4H-SiC (P63mc), W on Si's site, 4H polytype, quasi-cubic (k) Si site, charge +1, 1 unpaired electron, no free-carrier scattering, averaged over directions by r2SCAN + T-matrix and Boltzmann transport (remark: this method missed its lab check on dopants that give free carriers; the defect's scattering is probably a little low; leaves out scattering by the defect's spin or reorientation; rough, as its electronic state depends on the k-points) → defect concentration giving Δκ_L/κ_L,0 = −10% at room temperature 9.1e+17 per cm³, defect concentration giving Δκ_L/κ_L,0 = −50% at room temperature 2.4e+19 per cm³
GaAs, Ir substituting for Ga, net charge: +1, unpaired electrons: 1, free-carrier scattering omitted by PBEsol (partly with r2SCAN force constants) + T-matrix and Boltzmann transport (remark: the same calculation in r2SCAN missed its lab check on dopants that give free carriers; the defect's scattering is probably a little low; leaves out scattering by the defect's spin or reorientation; rough, as its electronic state depends on the k-points) → defect concentration giving Δκ_L/κ_L,0 = −10% at room temperature 2.5e+18 per cm³, defect concentration giving Δκ_L/κ_L,0 = −50% at room temperature 5.7e+19 per cm³
wurtzite GaN (P63mc), Bi on Ga's site, charge +2, no free-carrier scattering, averaged over directions by PBEsol (partly with r2SCAN force constants) + T-matrix and Boltzmann transport (remark: the same calculation in r2SCAN missed its lab check on dopants that give free carriers; the defect's scattering is probably a little low; from a small supercell, whose images affect the defect strongly) → defect concentration giving Δκ_L/κ_L,0 = −10% at room temperature 3.3e+18 per cm³, defect concentration giving Δκ_L/κ_L,0 = −50% at room temperature 5.4e+19 per cm³
monoclinic HfO2 (P2_1/c, #14), As substituting for Hf, charge state +1, free-carrier scattering neglected, directionally averaged by PBEsol (partly with r2SCAN force constants) + T-matrix and Boltzmann transport (remark: the same calculation in r2SCAN missed its lab check on dopants that give free carriers; the defect's scattering is probably a little low; the host's anharmonic force constants fit less well than usual) → defect concentration giving Δκ_L/κ_L,0 = −10% at room temperature 6e+19 per cm³, defect concentration giving Δκ_L/κ_L,0 = −50% at room temperature 9.9e+20 per cm³
zinc-blende InP (F-43m), K on In's site, charge -2, K relaxed off the site, no free-carrier scattering by HSE06 (partly with r2SCAN force constants) + T-matrix and Boltzmann transport (remark: the same calculation in r2SCAN missed its lab check on dopants that give free carriers; the defect's scattering is probably a little low) → defect concentration giving Δκ_L/κ_L,0 = −10% at room temperature 5.8e+17 per cm³, defect concentration giving Δκ_L/κ_L,0 = −50% at room temperature 1.3e+19 per cm³
β-Ga2O3 (C2/m, #12), Se substituting for O, O site of threefold coordination with two octahedrally coordinated Ga neighbors, +2 charge state, Se displaced off the site, without free-carrier scattering, orientation-averaged by HSE06 (partly with r2SCAN force constants) + T-matrix and Boltzmann transport (remark: the same calculation in r2SCAN missed its lab check on dopants that give free carriers; the defect's scattering is probably a little low) → defect concentration giving Δκ_L/κ_L,0 = −10% at room temperature 2.6e+19 per cm³, defect concentration giving Δκ_L/κ_L,0 = −50% at room temperature 4.1e+20 per cm³
AlSb (F-43m), P on Al's site, charge +1, 1 unpaired electron, no free-carrier scattering by PBEsol (partly with r2SCAN force constants) + T-matrix and Boltzmann transport (remark: the same calculation in r2SCAN missed its lab check on dopants that give free carriers; the defect's scattering is probably a little low; leaves out scattering by the defect's spin or reorientation; from a small supercell, whose images affect the defect strongly) → defect concentration giving Δκ_L/κ_L,0 = −10% at room temperature 8.7e+18 per cm³, defect concentration giving Δκ_L/κ_L,0 = −50% at room temperature 1.3e+20 per cm³
zinc-blende GeSi (F-43m), Au on Si's site, ordered model, charge +1, no free-carrier scattering by r2SCAN + T-matrix and Boltzmann transport (remark: this method missed its lab check on dopants that give free carriers; rough, as its electronic state depends on the k-points; the real, disordered material conducts heat much less well; sensitive to a small gap between the defect's levels) → defect concentration giving Δκ_L/κ_L,0 = −10% at room temperature 2.2e+17 per cm³, defect concentration giving Δκ_L/κ_L,0 = −50% at room temperature 6.8e+18 per cm³